First-principles data

DFT-PBEsol predicts that orthorhombic Al₃In₂As₃Sb₂ [Imm2] (remark: without LO-TO splitting) has a highest optical phonon frequency at Γ of 345 cm⁻¹.